DFT results

Mo₄SSe₃Te₄ [P3m1, trigonal], +1.6% biaxial strain in the (0001) plane, other dimensions held by PBE+D3(BJ) → elastic strain energy 5.989 meV per atom, mean biaxial stress (tension positive) 2.954 GPa